First-principles data

[DFT (r2SCAN)] Ag2GaSbS4 in Pmn21, orthorhombic: rms displacement along one axis at 298 K (Ag) = 0.172 Å, rms displacement along one axis at 298 K (Ga) = 0.114 Å, rms displacement along one axis at 298 K (Sb) = 0.125 Å, rms displacement along one axis at 298 K (S) = 0.124 Å